Task: estimate the HSE06 hybrid DFT result for the Pb_{Ga} defect in tetragonal Mn2Fe4Ga2C in P4/mmm (25% Pb doping).
Answer: DOS within ~0.4 eV of E_F 0.272 states/eV per atom, spin polarization ratio near the Fermi energy -29.11 %, net spin magnetization integrated over the cell 38.26 μB and highest spin magnetic moment among all atomic sites 3.670 μB

Q: What does PET-OMat-S (machine-learned potential) give for tetragonal Sr2MgAg in P4/mmm?
A: The lowest zone-centre optic mode frequency (negative when imaginary) is 66.37 cm^-1.